{"compound": "SiHMe3 adsorbed on Si(111), with one H on each top Si atom", "system": "molecular adsorption, coverage 0.87 nm⁻²", "method": "ωB97M-V//r²SCAN+rVV10", "remark": "not checked against measurements", "adsorption energy, defined as E(adsorbate/surface) − E(surface) − E(free adsorbate) [eV]": -0.32}
{"compound": "amorphous In-Ga-Zn oxide (In:Ga:Zn = 3:1:1)", "system": "O atom (bonded to 2 In and 1 Ga; to 3 In and 1 Ga without the defect; 3.28 Å from the defect) at interstitial H (charge -1; as a hydroxyl; nearest metals In at 2.7 Å, In at 2.7 Å, In at 2.9 Å, In at 3.0 Å and Ga at 3.0 Å)", "method": "HSE06 on r²SCAN geometries", "remark": "such values missed their lab check; a learned potential made the glass; metals trap two of the electrons, and in HSE06 such forms are almost never as stable as charge +1", "¹⁷O quadrupolar coupling constant C_Q [MHz]": 6.21}
{"compound": "CaAl2Si2", "space_group": "P-3m1, no. 164", "system": "crystal structure from r2SCAN", "method": "r²SCAN", "average Fermi velocity [×10⁵ m/s]": 4.28}
{"compound": "Zn(C2H5)2 on the (110) surface of molybdenum precovered with 10.7 fluorine atoms per nm²", "system": "A = 1.12 nm²", "method": "optB88-vdW//rev-vdW-DF2", "remark": "the same calculation in rev-vdW-DF2 missed its lab check on clean surfaces; the layer rearranges into a higher form than its reference, and a lower one may exist; an adsorbed state may be short-lived; it may split as it lands; the layer has a lower arrangement that the search missed", "change in E_ads with respect to the pristine surface (positive = less strongly bound) [eV]": 0.23}
{"compound": "an adatom of K on free-standing monolayer 1T-PtSe2", "method": "r²SCAN+rVV10 with spin–orbit coupling", "remark": "depends on the cell's size; such values missed their lab check", "E(0/+) - E_VBM [eV]": 1.02, "E_CBM - E(0/+) [eV]": 0.38, "(+1/0) transition level referenced to vacuum [eV]": -4.73, "E(-/0) - E_VBM [eV]": 1.74, "E_CBM - E(-/0) [eV]": -0.34, "(0/-1) transition level referenced to vacuum [eV]": -4.01}
{"compound": "gaseous InH3", "method": "r²SCAN+rVV10", "dimerisation energy per dimer, negative if bound [eV]": -1.21}
{"compound": "O-doped GaN (P63mc, 2.78% of N sites substituted, 1.2×10²¹ cm⁻³)", "system": "without spin-orbit coupling, periodic arrangement of neutral dopant atoms, undoped bulk r2SCAN cell dimensions", "method": "HSE06 on r²SCAN geometries", "remark": "not checked against measurements", "εF − εc for rigid undoped-host bands at matched electron concentration [eV]": 1.329, "electronic density of states at EF from the undoped band structure, rigidly filled with the same number of conduction electrons [per eV per cm³]": 2e+21}
{"compound": "amorphous HfO2 with 6.7 F per nm²", "system": "reaction Hf* + F* + H2(g) → HfH* + HF(g) at a top Hf atom (originally bonded to 5 F and 1 O), 1.19 nm² cell", "method": "r²SCAN+rVV10", "remark": "not checked against measurements; one patch of a glass that a learned potential made; the surface is metastable, as it has a lower form", "ligand uptake energy (negative = exothermic) [eV]": 2.15}
{"compound": "Zn(C2H5)2Cl* + RuCl3* → Ru(C2H5)Cl3* + Zn(C2H5)Cl* on Ru(0001)", "method": "r²SCAN+rVV10//rev-vdW-DF2", "remark": "the same calculation in rev-vdW-DF2 missed its lab check; only an estimate, as no saddle converged; a reactant or product has no intact minimum", "energy barrier measured from the isolated adsorbed reactants [eV]": 0.14}
{"compound": "a-InGaZnO4 (6.9 OH/nm²)", "system": "surface Zn atom (bonded to 3 O, and to N of the adsorbate; 1.0 Å below the adsorbate-free surface's top heavy atom) beside intact adsorbed SiMe2(NMe2)2, coverage 0.86 × 10¹⁴ cm⁻²", "method": "r²SCAN+rVV10", "remark": "one small patch, and a learned potential made the glass; the surface is metastable, as it has a lower form; a bond of the surface opens", "Zn-O bond length (min) [Å]": 1.91, "largest bonded Zn–O distance [Å]": 1.98, "Zn(surface)-N(adsorbate) bond distance [Å]": 2.13}
{"compound": "Si3N4", "space_group": "P6_3/m, no. 176", "system": "β-Si3N4 structure, (11-20)[0001] shear, other stress components relaxed", "method": "GGA-PBEsol", "remark": "the same calculation in r2SCAN missed its lab check", "ideal shear strength (ISS) taken as the first peak in true stress [GPa]": 19.5}
{"compound": "gaseous Al(OiPr)2", "system": "name: diisopropoxoaluminium", "method": "ωB97M-V without VV10//ωB97X-D3(BJ)", "dipole moment [D]": 1.18}
{"compound": "aqueous-phase rupture of the W–O linkage in WO2(OH)-OWO2OH, a cluster mimicking WO3, by a pair of HF molecules", "system": "reactants plus 3 explicit H2O, preformed etchant complex conc. 1 M, incoming group attaches to the metal first", "method": "r²SCAN-D4/SMD//B3LYP-D4", "remark": "this method missed its lab check; no saddle was found, so a constrained structure stands in for it; includes the metal's uptake of water; the metal may hold too few waters; forms with a further bridge, which can be much lower, were left out", "TS3 free energy vs. free reactants (W-O bond rupture, 25 °C) [kJ/mol]": -3.6}
{"compound": "gas-phase silylation reaction YCl3 + SiH4 → Y(SiH3)Cl2 + HCl", "method": "ωB97M-V//ωB97X-D3(BJ)", "remark": "not checked against measurements; the saddle lies below the separated products", "enthalpic barrier at 298 K from infinitely separated reactants along the singlet reaction path [kJ/mol]": 165.2}
{"compound": "CH4 adsorbed on Cu(111)", "method": "rev-vdW-DF2", "remark": "this method missed its lab check on binding energies", "harmonic-oscillator adsorption free energy at 10 Pa, 200 °C [eV]": 0.68, "harmonic-oscillator adsorption free energy at 10 Pa, 300 °C [eV]": 0.83, "harmonic-oscillator adsorption free energy at 10 Pa, 400 °C [eV]": 0.98}
{"compound": "alpha-cristobalite SiO2(101) with 4.9 surface hydroxyls per nm² present as single silanols", "system": "bis(ethylcyclopentadienyl)ruthenium adsorbed on a full inhibitor layer of (dimethylamino)trimethylsilane (bound by SiMe3(NMe2) + H* → SiC3H9* + C2H7N; 2.5 per nm²), less one molecule per cell,, supercell area of 1.63 nm²", "method": "transition-state theory on optB88-vdW//r²SCAN+rVV10", "remark": "not checked against measurements; with estimated vibrations", "activation energy for molecular desorption from the Arrhenius equation at 250 °C [eV]": 1.00, "log10 of the molecular desorption rate constant in s⁻¹ at 150 °C": 6.3, "log10 of the molecular desorption rate constant in s⁻¹ at 250 °C": 8.6, "log10 of the molecular desorption rate constant in s⁻¹ at 350 °C": 10.1}
{"compound": "decomposition SiH2F2* → SiH2F* + F* over Ni-terminated δ-Ni2Si(100), indexed with b < a < c", "method": "r²SCAN+rVV10//rev-vdW-DF2", "remark": "the same calculation in rev-vdW-DF2 missed its lab check; it probably has a faster way to split", "activation energy from the adsorbed reactant [eV]": 1.01, "apparent activation barrier, referenced to the gas-phase reactant [eV]": -1.11}
{"compound": "single Zn adatom on a free-standing pristine 1H-NbS2 monolayer", "method": "rev-vdW-DF2", "remark": "not checked against measurements", "penetration barrier through the sheet from the landing site [eV]": 3.25}
{"compound": "the Σ37 (610)[001] symmetric tilt grain boundary in CsCl-type RhAl", "method": "PBEsol + Landauer transport", "remark": "the same calculation in r2SCAN missed its lab check on pure metals' clean boundaries", "RA product [fΩ m²]": 1.94, "electron reflection coefficient R (mean) [%]": 47.9, "Landauer conductance divided by cross-sectional area [×10¹⁵ S/m²]": 0.2476}
{"compound": "α-Al2O3", "space_group": "R-3c, no. 167", "system": "Al-site C complexed with an O interstitial, C1 geometry, q = -3", "method": "HSE06 at r²SCAN's lattice", "average distance between the defect C atom and 2 neighboring O atoms [Å]": 1.251, "defect bond length d_O-C (shortest) [Å]": 1.235}
{"compound": "AlN(10-10), with one NH2 on each top Al and one H on each top N", "system": "N atom (in CH5AlN; bonded to 2 H and Al; accepting 2 H bonds from N, donating an H bond to N) of the adsorbed product of the step N-AlMe2* + NH3 → N-AlMe(NH2)* + CH4 (earlier: AlMe3 monomer binds at N-H and loses Me as CH4), coverage 1.08 per nm²", "method": "HSE06 ΔSCF on r²SCAN+rVV10 geometries", "remark": "not checked against measurements; the product may have lower forms", "nitrogen 1s core-electron binding energy shift (ΔCEBE) from N bonded to 3 H in gaseous NH3 [eV]": -3.80}
{"compound": "aqueous acid attack by H3O⁺ on cluster-modeled Sc2O3 (Sc(OH)2(H2O)-OSc(OH)2(H2O)) with hydrolytic Sc-O bond rupture", "system": "3 additional explicit water molecules, 1 M etchant, hydrolysis", "method": "PBE0-D3(BJ)/SMD//B3LYP-D4", "remark": "this method missed its lab check; the change with temperature is unreliable; the metal has fewer neighbors than in many solids, so may react far more easily than its film; the metal may hold too few waters; ωB97M-V's barriers on metals are below measured ones; forms with a further bridge, which can be much lower, were left out", "log10 of the pseudo-first-order Eyring rate constant per bond in s⁻¹ at 80 °C and 1 mol/L etchant": 4.6, "log10 of the pseudo-first-order Eyring rate constant per bond in s⁻¹ at 160 °C and 1 mol/L etchant": 5.6}
{"compound": "isolated neutral Cl–Sc atom pair", "system": "lowest-energy state found, with respect to the isolated atoms", "method": "scalar-relativistic LDA", "remark": "not checked against measurements", "interaction energy at a separation of 0.45 Å [eV]": 1067.2, "interaction energy at a separation of 0.5 Å [eV]": 801.7, "interaction energy at a separation of 0.6 Å [eV]": 482.6, "interaction energy at a separation of 0.7 Å [eV]": 309.4, "interaction energy at a separation of 0.8 Å [eV]": 194.3, "interaction energy at a separation of 0.9 Å [eV]": 119.5}
{"compound": "gaseous GeBr2I", "system": "name: dibromoiodogermyl radical", "method": "binary-encounter-Bethe (BEB) theory on Hartree-Fock orbitals with an ωB97M-V threshold", "remark": "not checked against measurements", "10 eV total electron ionisation (EI) cross-section [Å²]": 0.154, "12 eV total electron ionisation (EI) cross-section [Å²]": 0.932, "15 eV total electron ionisation (EI) cross-section [Å²]": 3.75, "20 eV total electron ionisation (EI) cross-section [Å²]": 7.99, "30 eV total electron ionisation (EI) cross-section [Å²]": 12.8, "50 eV total electron ionisation (EI) cross-section [Å²]": 15.8}